Simulation summary

* tetragonal HfNbO₄ (space group P4̄2₁m, #113): HSE06 theoretical bandgap energy 0.00 eV
* rhombohedral Pb₃CdS₂Se₂ (space group R3m, #160): r²SCAN theoretical bandgap energy 0.87 eV
* tetragonal CoPd₄Ni₂Ag (space group P4mm, #99), in the CoPd₄Ni₂Cu lattice: HSE06 theoretical bandgap energy 0.00 eV
* hexagonal WSe₂ (space group P6̄m2, #187), +1.5% isotropic strain within the (0001) plane: DD-RSH-CAM theoretical bandgap energy 1.60 eV; vs observed: WSe2 (P63/mmc): band gap = 1.2 eV (n-type)
* orthorhombic Au₇AgCuSn₃ (space group Imm2, #44), uniaxial strain ∥ [010]: +1.2%: HSE06 theoretical bandgap energy 0.00 eV
* monoclinic InGaAlSb₃ (space group Pm, #6): HSE06 theoretical bandgap energy 0.00 eV
* orthorhombic Pd₃S (space group Cmcm, #63): HSE06 theoretical bandgap energy 0.00 eV
* Ba3Ga2O6 (space group I4/mmm), at 10 GPa: PBEsol theoretical bandgap energy 1.23 eV
* tetragonal Ga₂SnTe (space group I4̄2d, #122): r²SCAN theoretical bandgap energy 0.27 eV
* hexagonal KZnAs (space group P6₃/mmc, #194), in the RbZnAs lattice: r2SCANh theoretical bandgap energy 0.94 eV
* trigonal ordered Ga₀.₂₅Al₀.₇₅Sb₀.₂₅As₀.₇₅ (space group P3m1, #156), +2.4% equibiaxial strain in (0001), other strain components zero: HSE06 theoretical bandgap energy 0.53 eV
* monoclinic Sn₃STe₂ (space group Cm, #8): HSE06 theoretical bandgap energy 0.36 eV
* monoclinic AuSnBi (space group Cm, #8): r²SCAN theoretical bandgap energy 0.00 eV
* tetragonal PuSbTe (space group P4/nmm, #129): LDA (VWN) theoretical bandgap energy 0.00 eV
* hexagonal V₂CSb (space group P6₃/mmc, #194), +3% isotropic strain within the (0001) plane: HISS+SOC theoretical bandgap energy 0.00 eV
* monoclinic C₇H₅F₂NO (space group P2₁, #4): DD-r2SCANH theoretical bandgap energy 6.68 eV
* MnFe3Ga4 (space group P4/mmm): PBEsol+DMFT theoretical bandgap energy 0.00 eV
* orthorhombic NbW₂Ge₂Si₄ (space group Fmm2, #42), uniaxial ε_[010] = -2.25%, ε_⊥ = 0: HSE06 theoretical bandgap energy 0.00 eV
* trigonal HfSn₄Se₁₀ (space group P3̄m1, #164), +1.5% isotropic strain within the (0001) plane: HSE06@PBE theoretical bandgap energy 1.15 eV
* rhombohedral In₇Te₁₀ (space group R32, #155): HSE06 theoretical bandgap energy 1.76 eV
* monoclinic C₁₂H₈AgN₅O₃ (space group C2, #5), at 6 GPa: mBJ theoretical bandgap energy 2.02 eV
* rhombohedral ScSiO (space group R3̄m, #166), in the YSiO lattice: PBE0-1/3 theoretical bandgap energy 1.89 eV
* trigonal RbCrTe₂O₈ (space group P3̄, #147): HSE06 theoretical bandgap energy 3.64 eV
* tetragonal CsRbMgI₄ (space group I4mm, #107): HSE06 theoretical bandgap energy 3.58 eV